[hybrid DFT (HSE06)] Bi23MoAs8Te24 (space group P1): calculated band gap = 0.33 eV
[hybrid DFT (HSE06)] Ag5CuB10O18 (space group #4): calculated band gap = 3.11 eV